* ZrRuIrSi2 (I-4m2), on the lattice of ZrRuCoSi2: PBEsol+DMFT largest lasting moment of a d shell in the paramagnet 0.000 μB, largest instantaneous moment of a d shell 1.383 μB, mass enhancement of the quasiparticles 1.036
* CdZn4S3Te2 (R3m), at 4 GPa: MACE-MPA-0 (machine-learned potential) volume 23.4 Å³ per atom
* GdPt$_{5}$Al$_{2}$ (I4/mmm): PBEsol lowest optical phonon at the zone centre (negative if imaginary) 74.23 cm⁻¹
* Eu2O2Se (P-3m1): SevenNet-l3i5 (machine-learned potential) lowest optical phonon at the zone centre (negative if imaginary) 88.66 cm⁻¹